transition-state theory on HSE06-D3(BJ)//r2SCAN+rVV10 gives (tert-butyl)(dimethylamino)dimethylsilane adsorbed on a-SiO2 slab with 4.1 surface OH per nm² (1.45 nm² cell) (remark: not checked against measurements; one patch of a glass that a learned potential made; the slab has a lower form) a molecular desorption activation energy from the local Arrhenius slope at 250 °C of 1.05 eV, a log10 k_des (k_des in s⁻¹) for desorption of the intact molecule at 150 °C of 6.9, a log10 k_des (k_des in s⁻¹) for desorption of the intact molecule at 250 °C of 9.3, a log10 k_des (k_des in s⁻¹) for desorption of the intact molecule at 350 °C of 10.9 and a log10 k_des (k_des in s⁻¹) for desorption of the intact molecule at 450 °C of 12.1.